Calculated properties

mBEEF predicts that trigonal CaAu$_{2}$AgZn$_{2}$ in P$\bar{3}$m1, no. 164 has a DOS within ~0.2 eV of E$_{F}$ of 0.320 states/eV per atom. WC predicts that hexagonal YPdP in P6$_{3}$/mmc, no. 194 (+2% (0001) biaxial strain) (remark: doubtful: the average over energy may be far from the value at the Fermi level itself, and can even change the other way) has a DOS within ~0.2 eV of E$_{F}$ of 0.359 states/eV per atom. LAK predicts that Ta2VMo3 in P4/mmm (on the lattice of Ta2NbMo3) has a DOS within ~0.2 eV of E$_{F}$ of 0.932 states/eV per atom. r²SCAN gives monoclinic NbNiPt in C2/c, no. 15 (biaxially strained by +4.5% in the (001) plane, cell otherwise fixed) a DOS within ~0.2 eV of E$_{F}$ of 0.734 states/eV per atom, an elastic strain energy of 89.44 meV atom⁻¹ and a direction-averaged in-plane stress σ$_{ip}$ (positive for tension) of 19.44 GPa.